Simulation summary

According to transition-state theory on optB88-vdW//r2SCAN+rVV10, the reaction F* + Hf(MeCp)2Me(OMe) → Me* + Hf(MeCp)2F(OMe) (Hf(MeCp)2Me(OMe) = methoxo(methyl)bis(methylcyclopentadienyl)hafnium) on amorphous HfO₂ slab terminated by 6.7 F per nm² (1.19 nm² surface unit cell, gas-phase pressure of 10 Pa) (remark: r2SCAN+rVV10 missed its lab check on sticking probabilities; a lower path may exist; one patch of a glass that a learned potential made; the slab has a lower form; with estimated vibrations) has a log10 of the site-normalized net reaction rate in s⁻¹ at 150 °C, with competing channels neglected of -5.1, a log10 of the site-normalized net reaction rate in s⁻¹ at 250 °C, with competing channels neglected of -1.2, a log10 of the site-normalized net reaction rate in s⁻¹ at 350 °C, with competing channels neglected of 0.1 and a log10 of the site-normalized net reaction rate in s⁻¹ at 450 °C, with competing channels neglected of -0.2.

According to transition-state theory on r2SCAN+rVV10, (cyclopentadienyl)tris(dimethylamido)hafnium adsorbed on a full inhibitor layer of (dimethylamino)dimethyl(octyl)silane (bound by SiMe2(nOct)(NMe2) → SiC12H28N* + ½ H2; 1.9 per nm²), less one molecule per cell, on clean (0001) facet of Ru (1.57 nm² surface unit cell, gas-phase pressure of 10 Pa) (remark: not checked against measurements; a better pose may have been missed; the inhibitors move aside, over an unknown barrier; the reference layer relaxed to a lower form; with estimated vibrations) has a log10(θ) at adsorption-desorption equilibrium for the intact molecule, 250 °C, reactions ignored of -2.2.

At the transition-state theory on optB88-vdW//r2SCAN+rVV10 level, the reaction [CH3O3S]* + Ru(tmm)(CO)3 → [CH3O3S]Ru(tmm)(CO)2* + CO (Ru(tmm)(CO)3 = tricarbonyl(trimethylenemethane)ruthenium) at a full inhibitor layer of methanesulfonic acid (bound by MeSO3H → CH3SO3* + ½ H2; 5.6 per nm²), less one molecule per cell, on clean (100)-oriented TiN surface (1.78 nm² surface unit cell, gas-phase pressure of 10 Pa) (remark: not checked against measurements; from a constrained structure, not a true saddle; its electronic state is in doubt; with estimated vibrations) shows a log10 of the site-normalized net reaction rate in s⁻¹ at 150 °C, with competing channels neglected of -14.6, a log10 of the site-normalized net reaction rate in s⁻¹ at 250 °C, with competing channels neglected of -12.2 and a log10 of the site-normalized net reaction rate in s⁻¹ at 350 °C, with competing channels neglected of -10.6.

According to transition-state theory on rev-vdW-DF2//r2SCAN+rVV10, the reaction O-[C3H9Si]* + Si(OH)(OtBu)3 → O-Si(OtBu)3* + [C3H9Si]OH (Si(OH)(OtBu)3 = tris(tert-butoxy)(hydroxy)silane) at a full inhibitor layer of (dimethylamino)trimethylsilane (bound by SiMe3(NMe2) + H* → SiC3H9* + C2H7N; 2.8 per nm²), less one molecule per cell, on amorphous SiO2 with 4.1 OH per nm² (1.45 nm² cell, gas at 10 Pa) (remark: not checked against measurements; a higher saddle may lie on the way; one patch of a glass that a learned potential made; the slab has a lower form; with estimated vibrations) has a log10 of the rate constant from the adsorbed state in s⁻¹ at 250 °C of -20.9.

At the rev-vdW-DF2//r2SCAN+rVV10 level, the reaction [C8H18O3P]H* + Hf(NMe2)4 → [C8H18O3P]Hf(NMe2)3* + HNMe2 (Hf(NMe2)4 = tetrakis(dimethylamido)hafnium) at a full inhibitor layer of octylphosphonic acid (bound by OctPO3H2 → PC8H18O3* + ½ H2; 5.4 per nm²) on clean (110) facet of W (lateral cell area: 1.48 nm²) (remark: not checked against measurements; from a constrained structure, not a true saddle) shows an ETS relative to the separated reactants of 8.83 eV and an ETS − EIS, with the adsorbed state as initial state (IS) of 9.37 eV.

According to transition-state theory on rev-vdW-DF2//r2SCAN+rVV10, the reaction Ru(dmpd)2 → C14H21Ru* + H* (by C-H scission; Ru(dmpd)2 = bis(2,4-dimethylpentadienyl)ruthenium) at a full inhibitor layer of butanethiol (bound by BuSH → C4H9S* + ½ H2; 6.1 per nm²) on clean (111) facet of Cu (1.48 nm² surface unit cell, gas-phase pressure of 10 Pa) (remark: not checked against measurements; a surface atom is drawn up, over an unknown barrier; from a constrained structure, not a true saddle; the final products' energy is unknown; with estimated vibrations) has a log10 of the site-normalized net reaction rate in s⁻¹ at 150 °C, with competing channels neglected of -54.6, a log10 of the site-normalized net reaction rate in s⁻¹ at 250 °C, with competing channels neglected of -44.3 and a log10 of the site-normalized net reaction rate in s⁻¹ at 350 °C, with competing channels neglected of -37.3.

At the transition-state theory on r2SCAN+rVV10 level, the reaction Ru(tmm)(CO)3 → Ru(tmm)(CO)2* + CO (Ru(tmm)(CO)3 = tricarbonyl(trimethylenemethane)ruthenium) at a full inhibitor layer of pyridine (bound by pyridine → C5H4N* + H*; 2.0 per nm²) on a-MoO₃ with 4.1 OH/nm² (Mo native oxide model) (1.46 nm² surface unit cell, gas-phase pressure of 10 Pa) (remark: not checked against measurements; its electronic state is in doubt; one patch of a glass that a learned potential made; with estimated vibrations) shows a lg(k_rev/s⁻¹), T = 250 °C of 9.0, a −kB d ln k_des/d(1/T) of the gaseous product at 250 °C of 0.30 eV, a log10 A (s⁻¹) for desorption of the gaseous product at 250 °C of 14.2, a log10(k_des/s⁻¹) of the gaseous product at 250 °C of 11.3 and a log10 of the probability of reaction per gas-surface collision at 250 °C of -13.2.

According to transition-state theory on rev-vdW-DF2//r2SCAN+rVV10, the reaction AlCl3 → AlCl* + Cl* + Cl* (in which further bonds part too) on clean (110) facet of Mo (1.12 nm² surface unit cell, gas-phase pressure of 10 Pa) (remark: this method missed its lab check on sticking probabilities; other bonds change too; the saddle may be that of another motion; with estimated vibrations) has a log10 of the site-normalized net reaction rate in s⁻¹ at 150 °C, with competing channels neglected of 4.3, a log10 of the site-normalized net reaction rate in s⁻¹ at 250 °C, with competing channels neglected of 4.3, a log10 of the site-normalized net reaction rate in s⁻¹ at 350 °C, with competing channels neglected of 4.3 and a log10 of the site-normalized net reaction rate in s⁻¹ at 450 °C, with competing channels neglected of 4.2.